We ran PBEsol+DMFT on monoclinic TiSbTe (C2/m) and found that its largest lasting moment of a d shell in the paramagnet is 0.069 μB and its largest instantaneous moment of a d shell is 1.632 μB.
We ran PBEsol+DMFT on orthorhombic RhAsS (Pca2<sub>1</sub>) and found that its largest lasting moment of a d shell in the paramagnet is 0.000 μB and its largest instantaneous moment of a d shell is 1.161 μB.
When the (110) surface of Pd5Cu4 (I4/mmm) (11.4 Å film) is calculated with PBEsol+DMFT, the largest lasting moment of a d shell in the paramagnet is 0.045 μB, the largest instantaneous moment of a d shell is 0.608 μB and the mass enhancement of the quasiparticles is 1.041.
We ran PBEsol+DMFT on a W atom occupying a Cr lattice site in tetragonal CrPd<sub>2</sub>Au (P4/mmm) (1 of 8 replaced) and found that its largest lasting moment of a d shell in the paramagnet is 4.389 μB and its largest instantaneous moment of a d shell is 4.467 μB.
We ran PBEsol+DMFT on tetragonal CrNbCN (P4/mmm) and found that its largest lasting moment of a d shell in the paramagnet is 2.613 μB and its largest instantaneous moment of a d shell is 2.994 μB.
We ran PBEsol+DMFT on a Mo atom occupying a Zr lattice site (site 2 of 2) in rhombohedral SrHfZr<sub>2</sub>N<sub>4</sub> (R3m) (1 of 8 replaced) and found that its largest lasting moment of a d shell in the paramagnet is 0.142 μB and its largest instantaneous moment of a d shell is 1.679 μB.
When a neutral Co vacancy in cubic Mn<sub>3</sub>Co<sub>8</sub>Si<sub>5</sub> (Pm-3m) (32-atom host supercell) is calculated with PBEsol+DMFT, the largest lasting moment of a d shell in the paramagnet is 3.396 μB and the largest instantaneous moment of a d shell is 3.575 μB.
When rhombohedral MnCr<sub>2</sub>GeSe<sub>6</sub> (R3) is calculated with PBEsol+DMFT, the largest lasting moment of a d shell in the paramagnet is 4.027 μB and the largest instantaneous moment of a d shell is 4.130 μB.
We ran PBEsol+DMFT on the (001) surface plane of monoclinic AgSnMnTe<sub>3</sub> (P2<sub>1</sub>/m) (9.3 Å thick) and found that its largest lasting moment of a d shell in the paramagnet is 3.880 μB and its largest instantaneous moment of a d shell is 3.983 μB.
When monoclinic ZrTi<sub>2</sub>WC<sub>4</sub> (C2/m) is calculated with PBEsol+DMFT, the largest lasting moment of a d shell in the paramagnet is 0.000 μB, the largest instantaneous moment of a d shell is 1.497 μB and the mass enhancement of the quasiparticles is 1.033.
We ran PBEsol+DMFT on HfNb2VC4 (I4/mmm) and found that its largest lasting moment of a d shell in the paramagnet is 0.227 μB and its largest instantaneous moment of a d shell is 1.786 μB.
When tetragonal BeCuS<sub>2</sub> (P-4m2) is calculated with PBEsol+DMFT, the largest lasting moment of a d shell in the paramagnet is 0.035 μB, the largest instantaneous moment of a d shell is 0.495 μB and the mass enhancement of the quasiparticles is 1.026.
We ran PBEsol+DMFT on a neutral Mn vacancy in tetragonal Mn<sub>2</sub>AgSnSe<sub>4</sub> (I-42m) (32-atom host supercell) and found that its largest lasting moment of a d shell in the paramagnet is 4.385 μB and its largest instantaneous moment of a d shell is 4.437 μB.
When a neutral Fe vacancy (14-fold site) in tetragonal TiTa<sub>2</sub>Fe<sub>3</sub> (P4/mmm) (24-atom host supercell) is calculated with PBEsol+DMFT, the largest lasting moment of a d shell in the paramagnet is 0.926 μB and the largest instantaneous moment of a d shell is 1.871 μB.
We ran PBEsol+DMFT on the (100) surface plane of tetragonal ZrCo<sub>2</sub>P<sub>2</sub> (I4/mmm) (3.7 Å thick) and found that its largest lasting moment of a d shell in the paramagnet is 0.192 μB, its largest instantaneous moment of a d shell is 1.414 μB and its mass enhancement of the quasiparticles is 1.286.
When the (001) surface plane of monoclinic Ti<sub>2</sub>Fe<sub>3</sub>Pt<sub>4</sub> (C2/m) (7.7 Å thick) is calculated with PBEsol+DMFT, the largest lasting moment of a d shell in the paramagnet is 2.707 μB and the largest instantaneous moment of a d shell is 2.841 μB.
We ran PBEsol+DMFT on a Sb atom occupying a Sn lattice site in trigonal Nb<sub>6</sub>FeSn<sub>2</sub> (P31m) (1 of 6 replaced) and found that its largest lasting moment of a d shell in the paramagnet is 0.176 μB and its largest instantaneous moment of a d shell is 1.793 μB.
We ran PBEsol+DMFT on the (100) surface of PdFeOTe (P4/nmm) (5.8 Å film) and found that its largest lasting moment of a d shell in the paramagnet is 3.462 μB and its largest instantaneous moment of a d shell is 3.546 μB.
We ran PBEsol+DMFT on Pt substituting for Fe (next to 8 Fe) in Fe3Ge (Fm-3m) (8.33% Pt) and found that its largest lasting moment of a d shell in the paramagnet is 2.357 μB and its largest instantaneous moment of a d shell is 2.614 μB.
When Fe2Pt4Pd3 (C2/m) is calculated with PBEsol+DMFT, the largest lasting moment of a d shell in the paramagnet is 2.865 μB and the largest instantaneous moment of a d shell is 3.010 μB.
We ran PBEsol+DMFT on the (110) surface plane of tetragonal Y<sub>3</sub>Rh<sub>2</sub>Ag (P4/mmm) (9.6 Å thick) and found that its largest lasting moment of a d shell in the paramagnet is 0.030 μB, its largest instantaneous moment of a d shell is 1.193 μB and its mass enhancement of the quasiparticles is 1.018.
When a Lu atom occupying an Y lattice site in triclinic Y<sub>2</sub>CoS<sub>2</sub>Te<sub>2</sub>O<sub>14</sub> (P-1) (1 of 4 replaced) is calculated with PBEsol+DMFT, the largest lasting moment of a d shell in the paramagnet is 2.862 μB and the largest instantaneous moment of a d shell is 2.889 μB.
We ran PBEsol+DMFT on neutral Ru on the Co site in trigonal RuRhCo (P3m1) (27-atom host supercell) and found that its largest lasting moment of a d shell in the paramagnet is 0.577 μB and its largest instantaneous moment of a d shell is 1.607 μB.
When cubic Sc<sub>2</sub>FePt (Fm-3m) is calculated with PBEsol+DMFT, the largest lasting moment of a d shell in the paramagnet is 0.455 μB and the largest instantaneous moment of a d shell is 1.744 μB.
We ran PBEsol+DMFT on Pt substituting for Ni (site 2 of 3) in MnFe5Ni6 (P4/mmm) (16.7% Pt) and found that its largest lasting moment of a d shell in the paramagnet is 2.874 μB and its largest instantaneous moment of a d shell is 3.215 μB.
When a thin film exposing the (0001) face of CoNi<sub>3</sub>Cu<sub>2</sub> (approximately 12 Å thick, with Pd on the outermost Ni sites) is calculated with PBEsol+DMFT, the largest lasting moment of a d shell in the paramagnet is 1.658 μB and the largest instantaneous moment of a d shell is 1.843 μB.
When the (101) surface plane of tetragonal Zr<sub>2</sub>TiGa<sub>2</sub> (P4/mbm) (6.6 Å thick) is calculated with PBEsol+DMFT, the largest lasting moment of a d shell in the paramagnet is 0.446 μB, the largest instantaneous moment of a d shell is 1.690 μB and the mass enhancement of the quasiparticles is 1.170.
We ran PBEsol+DMFT on a Cr atom occupying a Fe lattice site in cubic Fe<sub>2</sub>AlGe (Fm-3m) (1 of 16 replaced) and found that its largest lasting moment of a d shell in the paramagnet is 2.358 μB and its largest instantaneous moment of a d shell is 2.846 μB.
We ran PBEsol+DMFT on tetragonal Y<sub>2</sub>NiGa (P4/mmm) and found that its largest lasting moment of a d shell in the paramagnet is 0.120 μB, its largest instantaneous moment of a d shell is 1.028 μB and its mass enhancement of the quasiparticles is 1.157.
We ran PBEsol+DMFT on Co2N (P-31m) and found that its largest lasting moment of a d shell in the paramagnet is 0.303 μB, its largest instantaneous moment of a d shell is 1.538 μB and its mass enhancement of the quasiparticles is 1.673.
When the (11-20) surface plane of trigonal Ru<sub>3</sub>RhPt<sub>2</sub> (P3m1) (4.1 Å thick) is calculated with PBEsol+DMFT, the largest lasting moment of a d shell in the paramagnet is 0.322 μB, the largest instantaneous moment of a d shell is 1.652 μB and the mass enhancement of the quasiparticles is 1.209.
When CuPbF6 (P-1) is calculated with PBEsol+DMFT, the largest lasting moment of a d shell in the paramagnet is 0.962 μB and the largest instantaneous moment of a d shell is 0.989 μB.